Calculated properties

Task: estimate the r2SCAN+rVV10 result for the reaction Si-Si + H2 → Si-H + H-Si of one molecule with one Si-Si bond in amorphous hydrogenated silicon-rich nitride (SiN:H) with 13 atomic percent hydrogen (simulation cell Si52N56H16) (one site selected for a low-lying transition state, d(Si–Si) = 2.26 Å, attacked Si with 3 N and 1 Si neighbors, leaving Si with 3 N and 1 Si, ∠ at the latter = 96°, 109° and 122° from this bond) (remark: the glass is a bond-switching model; a higher saddle may lie on the way).
Answer: zero-point correction to the transition-state energy (relative to the free gas and the empty glass) 0.12 eV

Task: estimate the r2SCAN+rVV10 result for the reaction O-InMe2* + O3 → O-InMe(OOOMe)* (oxidant's insertion; following O-H* + InMe3 → O-InMe2* + CH4; the grafted In is bonded to one O and one OH of the surface) on hydroxylated cubic bixbyite In2O3(111) with 3.4 bridging OH groups per nm² (in-plane supercell area 1.78 nm²) (remark: the saddle may be that of another motion).
Answer: zero-point correction to the transition-state energy (relative to the separated reactants) -0.03 eV